Calculated properties

Formula	Functional	Remark	Result
non-crystalline Fe₆₆B₂₈Ga₆	r2SCAN	a learned potential made the glass	density 7.214 g/cm³; mean coordination 11.9; mean bond length 2.430 Å; formation energy -0.0218 eV/atom
87SiO₂–13ZrO₂ glass (mol%)	r²SCAN+rVV10	a learned potential made the glass	density 2.524 g/cm³; Young's modulus 59.3 GPa; mean coordination of the cations 4.11; mean bond length 1.678 Å; formation energy -3.04 eV/atom
87SnO₂–13Al₂O₃ glass (mol%)	r²SCAN+rVV10	a learned potential made the glass	density 6.008 g/cm³; Young's modulus 139 GPa; mean coordination of the cations 5.66; mean bond length 2.024 Å; formation energy -2.02 eV/atom
amorphous Si52Al48 oxide	r²SCAN+rVV10	a learned potential made the glass	density 2.583 g/cm³; Young's modulus 82.3 GPa; mean coordination of the cations 4.19; mean bond length 1.711 Å; formation energy -3.04 eV/atom